With GGA-PBEsol, we obtain for ordered Ta-for-Ru substitution (1 per 16 Ru sites) in elemental ruthenium (P6<sub>3</sub>/mmc) (neutral Ru15Ta cell of symmetry P-6m2, in tension along [0001], other stresses relaxed) a true tensile stress at 1% strain of 5.64 GPa, a true tensile stress at 2.5% strain of 13.4 GPa, a true tensile stress at 5% strain of 24.8 GPa, a true tensile stress at 7.5% strain of 34.3 GPa, a true tensile stress at 10% strain of 41.1 GPa and a true tensile stress at 11.2% strain of 42.2 GPa.
Calculations on an O atom (bonded to 2 Ga and 1 Zn; 2.68 Å from the defect) at an O vacancy holding one H (charge -1; as H on metal; the missing O was bonded to 2 Ga and 1 Zn; nearest metals Ga at 1.6 Å, Zn at 1.8 Å, Ga at 3.1 Å, Zn at 3.4 Å and Ga at 3.5 Å) in amorphous Ga-Zn oxide (Ga:Zn = 2:1) with r²SCAN (remark: such values missed their lab check; a learned potential made the glass; metals trap two of the electrons) yield a ¹⁷O quadrupolar coupling constant C_Q of 3.84 MHz and a quadrupolar asymmetry parameter η<sub>Q</sub> of 0.70.
Calculations on a Zn atom (with a share of the trapped electrons; neighbours O at 1.93 and 1.97 Å; nearest metal Zn at 2.47 Å; 1.83 Å from the defect) at an O vacancy (charge 0; the missing O was bonded to 5 Zn; nearest metals Zn at 1.7 Å, Zn at 1.8 Å, Zn at 2.0 Å, Zn at 2.1 Å and Zn at 2.5 Å) in amorphous oxide of In and Zn in the atomic ratio 1:2 with LAK ΔSCF on r2SCAN geometries (remark: not checked against measurements; a learned potential made the glass; it may ionize in a larger cell) yield a Zn 2p core-level shift (CLS) from the mean Zn binding energy in the pristine film of 0.08 eV.
With r2SCAN+rVV10, we obtain for a surface O atom (bonded to Ta, and to Ta of the adsorbate; 1.3 Å below the adsorbate-free surface's top heavy atom) beside the adsorbed product of the step O-H* + Ta(NtBu)(NEt2)3 → O-Ta(NtBu)(NEt2)2* + HNEt2 on amorphous Ta<sub>2</sub>O<sub>5</sub> surface at a coverage of 4.7 OH per nm² (coverage 0.79 per nm²) (remark: one small patch, and a learned potential made the glass; the surface is metastable, as it has a lower form; the product may have lower forms) a d(O–Ta) of 1.82 Å and a length of the O-Ta bond to the adsorbed species of 2.14 Å.
Calculations on a Cd-for-Ga substitution in zinc-blende gallium monophosphide (charge -1, atom: Ga with 4 P at 2.32 to 2.37 Å, 3.9 Å from the defect) with PBEsol ΔSCF on r2SCAN geometries (remark: such values missed their lab check, which had only other elements; one k-point can split like atoms by about 0.3 eV) yield a Ga 2p core-level binding energy shift from the defect-free crystal of -0.32 eV.
With r²SCAN, we obtain for the N–Ge complex (N<sub>C</sub>–Ge<sub>C</sub>) in cubic diamond (carbon) (charge -1, Cs symmetry, local vibrational mode: the only one) a ν<sub>harm</sub> of 1455 cm^-1 and a localised-mode wavenumber in the harmonic approximation for ¹⁵N rather than ¹⁴N on the defect's N site of 1431 cm^-1.
Calculations on the Si–Ga complex (Si<sub>Al</sub>–Ga<sub>Al</sub>) in theta-aluminium oxide (charge +1, C1 symmetry, atom: the defect's Si, with 4 O as neighbours) with PBEsol at r2SCAN's lattice yield an Einstein frequency along the stiffest axis (all other atoms fixed) of 665 cm^-1.
Calculations on the reaction Al(hfac)Cl2* → Al(hfac)Cl* + Cl* on Al/Cu-terminated θ-CuAl2(101) (hfac: hexafluoroacetylacetonate) with optB88-vdW//rev-vdW-DF2 (remark: the same calculation in rev-vdW-DF2 missed its lab check; an earlier saddle may be higher) yield an energy of the activated complex relative to the reactant in the gas phase of -1.61 eV.
Calculations on the loss of one O atom from adsorbed HCHO to the Co/Si-terminated CoSi<sub>2</sub>(110) surface, leaving CH<sub>2</sub>* and O* with harmonic transition-state theory on rev-vdW-DF2 (remark: this method missed its lab check on barriers) yield a log10 of the forward rate coefficient in s⁻¹ at 200 °C of 6.8, a log10 of the forward rate coefficient in s⁻¹ at 300 °C of 7.9, a log10 of the forward rate coefficient in s⁻¹ at 400 °C of 8.6, a common logarithm of the rate constant of the back reaction in s⁻¹ per site, at 300 °C and unit coverages of -3.9 and a log10 of the reactive sticking coefficient at 300 °C of 0.0.
Calculations on the aqueous cleavage of the Si-Cl bond of Si(SiH3)3-Cl (a cluster model of silicon after a halogen's etch) by HF2⁻ (6 further explicit waters, etchant at 1 mol/L, associative path) with r2SCAN-D4/SMD//B3LYP-D4 (remark: this method missed its lab check; the change with temperature is unreliable; rough, as its top isn't a saddle) yield a log₁₀(k<sub>TST</sub>/s⁻¹) per bond (80 °C, [etchant] = 1 M) of 5.6.
Calculations on the W–Sn complex (W<sub>Hf</sub>–Sn<sub>Hf</sub>) in monoclinic hafnium dioxide (in its lowest form at each charge) with HSE (remark: not checked against measurements) yield a relaxation volume for q = +2, E<sub>F</sub> at the VBM of -3.3 Å³, a relaxation volume for q = +2, E<sub>F</sub> at the CBM of -3.2 Å³, a biaxial strain coefficient of the formation energy ((001) plane, tensile strain positive) in charge state +2, Fermi energy at the valence-band maximum of 214 meV/% and a slope of defect formation energy vs. tensile strain, uniaxial stress along [100], charge +2, Fermi level at the valence band edge of 106 meV/%.
With r²SCAN, we obtain for lithium metaniobate (R3c) (LiNbO3-type structure, in biaxial tension in (11-20), equal strains in the plane, free along its normal) (remark: past the first instability in r2SCAN) an E<sub>strain</sub> at 8% biaxial strain of 81.0 meV per atom, an E<sub>strain</sub> at 10% biaxial strain of 115.6 meV per atom, an E<sub>strain</sub> at 12% biaxial strain of 152.1 meV per atom, an E<sub>strain</sub> at 13.3% biaxial strain of 175.8 meV per atom, an E<sub>strain</sub> at 14% biaxial strain of 189.8 meV per atom and an E<sub>strain</sub> at 15% biaxial strain of 208.6 meV per atom.
Calculations on the fourth transition state for breaking the Si-Ge bond of SiH<sub>2</sub>(GeH<sub>3</sub>)-GeH<sub>3</sub> by F⁻ in water, with SiH<sub>2</sub>(GeH<sub>3</sub>)-GeH<sub>3</sub> as a cluster model of SiGe (1 further explicit water, etchant at 1 mol/L, associative path; at this point: H transfer) with B3LYP-D4/C-PCM yield a Si-Ge bond distance (bond to the leaving group) of 4.302 Å and an unsigned wavenumber of the imaginary mode of 1329 cm^-1.
With LAK on r2SCAN geometries, we obtain for an O atom (bonded to 3 Ga; 2.75 Å from the defect) at interstitial H (charge -1; as H on metal; nearest metals Ga at 1.5 Å, Zn at 2.8 Å, Zn at 2.9 Å, Ga at 3.1 Å and Ga at 3.2 Å) in amorphous oxide of Ga and Zn in the atomic ratio 1:1 (remark: such values missed their lab check; a learned potential made the glass; usually not the lowest form at this charge) a ¹⁷O quadrupolar coupling constant C_Q of 5.60 MHz.
Calculations on N on O's site in wurtzite ZnO (P63mc) (charge +1, 2 unpaired electrons, no free-carrier scattering, 1e20 defects/cm³, averaged over directions) with r2SCAN + T-matrix and Boltzmann transport (remark: this method missed its lab check on dopants that give free carriers; the defect's scattering is probably a little low; leaves out scattering by the defect's spin or reorientation; sensitive to a small gap between the defect's levels) yield a κ<sub>lat</sub> at 300 K with the defect modeled as a pure force-constant perturbation of 34.3 W/m-K.
With RPBE on r2SCAN+rVV10 geometries, we obtain for the Mo(110)/w-Al<sub>0.67</sub>Sc<sub>0.33</sub>N(0001)/Mo(110) capacitor in short circuit (8 cation planes thick, ordered alloy with zigzag chains of the rarer cation, bcc Mo strained to fit the film, abrupt single-domain model, polarized from bottom to top, with one N vacancy in the layer of cation plane 7 from the bottom, one per 83 Å², neutral cell) (remark: not checked against measurements; includes a slide or shear of the stack) an uncorrected vacancy formation energy referenced to N<sub>2</sub> at 0 K of 3.37 eV.